Calculated properties

Q³ α-cristobalite SiO2(101) surface (4.9 SiOH nm⁻²), band of the Si-O stretch of OH bonded to Si (mixed with the motion of the slab's own bonds; the higher in wavenumber of 2 such; 2 modes per cell) at the reacting site after the step O-SiMe3* + ZrCl4 → O-ZrCl3* + SiMe3Cl (earlier: SiMe3(NMe2) binds at O-H and loses NMe2 as HNMe2), 1.6 nm² surface cell by r²SCAN+rVV10 (remark: the product may have lower forms) => mean length of the stretching bonds 1.615 Å, Cartesian force constant between the bond's two atoms (along the bond) 28.8 eV/Å², share of the named motion in the band 65 %
β-Si3N4(0001) with NH2 and NH coverages of 6.0 and 6.0 nm⁻², band of the Si-N stretch of NH bonded to Mo and Si (mixed with the Si-N stretch of NH2 bonded to Si; Mo-N stretch of NH bonded to Mo and Si; one mode per cell) at the reacting site after the step N-H* + Mo(NtBu)2(NMe2)2 → N-Mo(NtBu)2(NMe2)* + HNMe2, 1.5 nm² surface cell by rev-vdW-DF2 (remark: the product may have lower forms) => mean length of the stretching bonds 1.742 Å